Simulation summary

We ran r2SCAN+U on La2CuFeO6 in C2/m and found that its total magnetic moment per atom is 0.3 μB/atom.
When orthorhombic YAg2F6 in Immm is calculated with r2SCAN, the total magnetic moment per atom is 0.1 μB/atom.
When triclinic CsAg2TiCl8 in P-1 is calculated with r2SCAN+rVV10, the total magnetic moment per atom is 0.0 μB/atom.
We ran r2SCAN+U on monoclinic CsNa2NpI8 in P2/m and found that its total magnetic moment per atom is 0.0 μB/atom.